Crystal, Symmetry, Theory, Remark, "Energy of mixing ΔE_mix (reference states: Cu2ZnSiS3Te and Cu2ZnSiS3Se, both in space group Cc) [meV per atom]"
Cu4Zn2Si2S6TeSe, Pm, vdW-DF3-opt1, doubtful: it includes the strain energy of another functional's geometry, -0.079